r2SCAN+rVV10 gives H2 adsorbed on a full inhibitor layer of butanal (bound by butanal → C4H7O* + ½ H2; 5.6 per nm²) on clean TiN(100) (1.78 nm² of surface per supercell) an adsorption-induced change in cell dipole moment, positive with the positive end outward of -0.02 e Å, an adsorbate-induced work function shift of 0.02 eV, an adsorption-energy ZPE correction of 0.15 eV and an adsorption entropy from harmonic vibrational frequencies at 250 °C and 1 bar of -113 J/(mol K).

transition-state theory on r2SCAN+rVV10 predicts that the reaction [C4H7O2]* + Ru(EtCp)2 → EtCp* + [C4H7O2]Ru(EtCp)* (Ru(EtCp)2 = bis(ethylcyclopentadienyl)ruthenium) at a full inhibitor layer of butanoic acid (bound by nPrCOOH → C4H7O2* + ½ H2; 6.1 per nm²) on clean (111) surface of copper (at a gas pressure of 10 Pa, in a 1.48 nm² simulation cell) (remark: not checked against measurements; a surface atom is drawn up, over an unknown barrier; from a constrained structure, not a true saddle; the final products' energy is unknown; with estimated vibrations) has a log10 of the site-normalised net rate (s⁻¹) at 150 °C, parallel reactions not considered of -83.6, a log10 of the site-normalised net rate (s⁻¹) at 250 °C, parallel reactions not considered of -67.7 and a log10 of the site-normalised net rate (s⁻¹) at 350 °C, parallel reactions not considered of -56.9.